| Compound | Space group | Case | Method | Result |
|---|---|---|---|---|
| PdAgCuIn intermetallic | P3m1 | - | PBE | DOS within ~0.2 eV of E_F 0.370 states/eV per atom |
| Hf2S3Se3Zr | P3m1 | +0.75% isotropic strain within the (0001) plane | TASK | theoretical direct band gap 1.810 eV |